We ran SevenNet-0 (machine-learned potential) on Ti<sub>2</sub>C (#227) (-3% biaxial strain in the (001) plane) and found that its energy relative to the unstrained cell is 14.15 meV/atom and its mean in-plane stress, positive in tension is -5.800 GPa.
We ran PBE+U on Li<sub>4</sub>Fe<sub>2</sub>OF<sub>8</sub> (#9) and found that its largest spin moment on one atom is 4.340 μB.
We ran rev-vdW-DF2 on TiHf2S3Se3 (P3m1) and found that its volume is 22.4 Å³ per atom.
When HfTi<sub>2</sub>V<sub>2</sub>N<sub>5</sub> (#166) is calculated with DFT-r2SCAN, the energy of formation is -1.64 eV per atom.
We ran DFT (LDA) on Pt<sub>3</sub>Au<sub>5</sub> (#99) (on the lattice of Ni3Au5) and found that its density of states within about 0.2 eV of the Fermi level is 0.640 states/eV per atom.
When MgMnOSe (Pm) (+2% biaxial strain in the (010) plane, other dimensions held) is calculated with DFT-PBE, the largest spin moment on one atom is 3.936 μB, the energy relative to the unstrained cell is 6.194 meV/atom and the mean in-plane stress, positive in tension is 3.052 GPa.
When LiTaN<sub>2</sub> (#166) is calculated with DFT-PBE, the mean electron mass is 0.68 electron masses.
Measurements on GaSb (F-43m) find a bulk modulus of 56 GPa (polycrystal, 298 K). We ran PBEsol+D3(BJ) on GaSb and found that its bulk modulus is 57 GPa.
We ran DFT-PBEsol on CrTi<sub>2</sub>HfN<sub>4</sub> (#47) (+2% biaxial strain in the (001) plane, other dimensions held) and found that its net moment is 0.23 μB per atom.
We ran PET-OMAD-S+D3(BJ) (machine-learned potential) on GaB<sub>2</sub>AsSb<sub>2</sub> (#44) and found that its bulk modulus is 93 GPa.
We ran DFT-PBEsol on ordered CuScS<sub>1.5</sub>Se<sub>0.5</sub> (#5) (at 1.5 GPa) and found that its calculated band gap is 1.10 eV.
When ordered PtNiGe<sub>0.5</sub>Si<sub>1.5</sub> (#6) is calculated with DFT-PBEsol, the density of states within about 0.2 eV of the Fermi level is 0.339 states/eV per atom.
When Al<sub>4</sub>P<sub>2</sub>BiSb (#25) is calculated with DFT-PBEsol (remark: without LO-TO splitting), the top optical phonon is 377 cm⁻¹.
We ran DFT-PBEsol on Zn8S5Se3 (P3m1) and found that its volume is 20.4 Å³ per atom.
When BiS<sub>2</sub> (#12) (+1.6% uniaxial strain along [100], other dimensions held) is calculated with SCAN (remark: doubtful), the hole mass (harmonic mean over directions) is 0.323 m_e.
We ran DFT-r2SCAN on half-Heusler ScNiBi and found that its shear modulus (Hill average) is 60.12 GPa, its Young's modulus (Hill average) is 149.8 GPa, its elastic constant C11 is 185.8 GPa, its elastic constant C12 is 54.62 GPa and its elastic constant C44 is 56.72 GPa.